Computed values

crystal	system	functional	remark	result
α-cristobalite SiO2(101) with 4.9 single silanols per nm²	reaction O-SiCl3* + H → O-SiCl2* + HCl (ligand's removal by a hydrogen atom; following O-H* + SiCl4 → O-SiCl3* + HCl; the grafted Si is bonded to one O of the surface), 1.63 nm² cell	transition-state theory on r2SCAN+rVV10	not checked against measurements	log10 of the reaction rate per free site in s⁻¹ from the gas at 1 Torr and 100 °C -1.5; log10 of the reaction rate per free site in s⁻¹ from the gas at 1 Torr and 200 °C 0.0; log10 of the reaction rate per free site in s⁻¹ from the gas at 1 Torr and 300 °C 1.0; log10 of the reaction rate per free site in s⁻¹ from the gas at 1 Torr and 400 °C 1.6
adsorbate-free Mo(110)	C atom (bonded to H and 2 C, and to Mo of the surface; C-C 1.43 to 1.46 Å, C-surface Mo 2.25 Å; one of 2 alike) of intact adsorbed benzotriazole, adsorbed at an areal density of 0.89/nm²	RPBE ΔSCF on r2SCAN+rVV10 geometries	its lab check passed, but had no case like this	carbon 1s electron binding energy below the Fermi level after calibration against a single experimental peak 284.16 eV
w-Al0.83Sc0.17N:Y with Y at 16.7% of cation sites	no applied stress, one SQS realization with cell contents Al32Sc8Y8N48	DFT (PBEsol)	not checked against measurements	a-axis length 3.312 Å; unit-cell edge c 5.060 Å
surface reaction CH3(a) → CH2(a) + H(a) on the Si termination of hexagonal MoSi2(10-11)	-	r2SCAN+rVV10//rev-vdW-DF2	not checked against measurements	ΔEr (each adsorbed species calculated separately) -0.11 eV
slab model of the tetragonal HfO2 (100) surface (P42/nmc, free-standing, 8 cation layers)	indexing cell 3.6 Å × 3.6 Å × 5.2 Å, H2O uptake of 4 per 37 Å² per side	LDA on r2SCAN+rVV10 geometries	not checked against measurements; it may have no barrier to the lower form; only metastable	energy with respect to the bulk monoclinic (P21/c) phase and isolated H2O at 0 K -156.6 meV per cation
gaseous W(NH2)3	name: triamidotungsten	ωB97M-V//ωB97X-D3(BJ)	-	ΔEel(quartet → doublet) 0.21 eV
gaseous CH3CH2CH2N(CH3)CH3	10 Pa in a N2 background of 100 Pa	unimolecular rate theory on ωB97M-V//PBE0-D3(BJ)	this method missed its lab check on main-group rates	upper-limit log10 k_tot (k_tot in s⁻¹), single-step unimolecular dissociation, all channels, 100 °C -24.8; upper-limit log10 k_tot (k_tot in s⁻¹), single-step unimolecular dissociation, all channels, 200 °C -15.2; upper-limit log10 k_tot (k_tot in s⁻¹), single-step unimolecular dissociation, all channels, 300 °C -8.9; upper-limit log10 k_tot (k_tot in s⁻¹), single-step unimolecular dissociation, all channels, 400 °C -4.5; temperature at which the upper bound on the total single-step unimolecular decomposition rate constant reaches 0.01 s⁻¹ 475 °C
diffusion of the Ti self-interstitial along the coincidence interface of C54 TiSi2(001) with Ru(0001)	matched at 1:3 surface cells, rotated by 29.9°, Ru strained by 2% and 1.4%, with a the shortest axis and c the longest	r2SCAN meta-GGA	this method missed its lab check; an idealized interface; metastable, as the host can rebuild around the defect; the defect's lowest form includes an antisite, and might come apart	defect segregation energy, E_seg, from the TiSi2 bulk to the boundary (negative for attraction) -0.59 eV
slab model of the tetragonal ZrO2 (110) surface (P42/nmc, free-standing, 6 cation layers)	hkl relative to a 3.6 Å × 3.6 Å × 5.2 Å cell, unpassivated	r2SCAN+rVV10	this method missed its lab check; it may have no barrier to the lower form; only metastable	relative change in interlayer spacing from the bulk value for cation layers 1 and 2 (layer 1 at the surface, mean of the two faces) 2.5 %; relative change in interlayer spacing from the bulk value for cation layers 2 and 3 (layer 1 at the surface, mean of the two faces) 1.2 %; relative change in interlayer spacing from the bulk value for cation layers 3 and 4 (layer 1 at the surface, mean of the two faces) 0.8 %
the gas-phase dissociation MoSF2⁺ → MoSF⁺ + F	-	ωB97M-V//ωB97X-D3(BJ)	not checked against measurements	ΔE of dissociation at 0 K 4.73 eV
atomic S on the Al-terminated θ-CuAl2(001) surface	most favorable site, 1.4 S atoms nm⁻²	BEEF-vdW on rescaled rev-vdW-DF2 geometries	the same calculation in rev-vdW-DF2 missed its lab check on pure metals	binding energy of S on the surface with respect to gaseous H2S − H2 (negative when exothermic) -2.18 eV
an O vacancy with added H near the interface of amorphous Al2O3 on bixbyite In2O3(001)	1.9 Å into the amorphous Al2O3 from interface 1	HSE06 hybrid DFT	one site in one model; includes a wider rearrangement of the stack; a lower structure may be missing; the passivant doesn't stay bonded at the defect; its depth differs with its charge; not checked against measurements	binding energy relative to an isolated H atom (positive when bound) with the Fermi level at the valence band maximum of bixbyite In2O3 6.11 eV; H removal energy referenced to the free atom at EF = (Ec + Ev)/2 of bixbyite In2O3 (positive if bound) 4.81 eV; binding energy relative to an isolated H atom with the Fermi level at the conduction band minimum of bixbyite In2O3 (positive = bound) 3.51 eV
amorphous-phase InGaZnO4	O atom (bonded to 1 In and 3 Ga; 2.75 Å from the defect) at an O vacancy holding one H (charge -1; as H on metal; the missing O was bonded to 1 In, 1 Ga and 1 Zn; nearest metals In at 1.9 Å, Ga at 2.1 Å, Zn at 2.1 Å, Ga at 2.8 Å and Ga at 3.2 Å)	r2SCAN meta-GGA	not checked against measurements; a learned potential made the glass; it may ionize in a larger cell; metals trap two of the electrons, and in HSE06 such forms are almost never as stable as charge +1; without the cell's charged background, about 0.2 eV higher per unit of positive charge; with the core hole its sign may differ	ΔEB(O 1s, initial state) with respect to the pristine-film O average 0.28 eV; defect-induced initial-state shift in the O 1s binding energy of the same atom 0.08 eV
Al-terminated Al3Ta(110) with an adsorbed F atom	-	RPBE//rev-vdW-DF2	the same calculation in rev-vdW-DF2 missed its lab check on binding energies	adsorption free energy in the harmonic approximation at 200 °C and 10 Pa -4.10 eV; adsorption free energy in the harmonic approximation at 300 °C and 10 Pa -3.90 eV; adsorption free energy in the harmonic approximation at 400 °C and 10 Pa -3.69 eV
wurtzite GaN	Ta-on-Ga substitution (TaGa), defects of charge +2 at 1×10²⁰ cm⁻³, no scattering by free electrons or holes, mean over crystal directions	PBEsol (partly with r2SCAN force constants) + T-matrix and Boltzmann transport	the same calculation in r2SCAN missed its lab check on dopants that give free carriers; the defect's scattering is probably a little low; from a small supercell, whose images affect the defect strongly	κ_lat at 300 K with the defect modeled as a pure force-constant perturbation 152 W/(m K)
gas-phase reaction TaCl2(OH)3 → TaCl(OH)3 + Cl	-	a collision-limit estimate on ωB97M(2)//PBE0-D3(BJ)	not checked against measurements	upper limit of log10 k∞ (k∞ in s⁻¹) at 200 °C -28.7; upper limit of log10 k∞ (k∞ in s⁻¹) at 300 °C -20.6; upper limit of log10 k∞ (k∞ in s⁻¹) at 400 °C -14.9